fluorinated bixbyite Y₂O₃(111) surface with 3.1 bridging F/nm², etch step *YF2 + HCl(g) → *YF2-Cl + H (on 1 O) (HCl splitting its H-Cl bond), in-plane cell area of 1.94 nm²
functional: r2SCAN+rVV10
length of the new yttrium–chlorine bond in the reaction product: 2.64 Å